{"compound": "PbGe(PO4)2", "space_group": "C2/c", "method": "r2SCAN", "energy above hull [meV/atom]": 0.0, "cohesive energy [eV/atom]": 5.16, "density [g/cm³]": 5.16, "formation energy with spin-orbit coupling [eV/atom]": -2.110}
{"compound": "Cr1 In1 S3", "space_group": "Cmc21", "method": "r²SCAN+rVV10", "electron effective mass [electron masses]": 10.00}
{"compound": "In2 Sc3 Te6", "space_group": "C2/m", "method": "r²SCAN+rVV10", "interband ε2 (0.5 eV)": 3.4, "interband ε2 (0.75 eV)": 3.1, "interband ε2 (1 eV)": 2.5, "interband ε2 (1.25 eV)": 4.5, "interband ε2 (1.5 eV)": 4.0, "interband ε2 (2 eV)": 10}
{"compound": "Ba2 F6 Mg1", "space_group": "P-3m1", "method": "r²SCAN + spin-orbit coupling", "valence spin splitting [meV]": 0.00, "valence spin splitting coefficient α [eV Å]": 0.00, "conduction spin splitting [meV]": 0.00, "conduction spin splitting coefficient α [eV Å]": 0.00}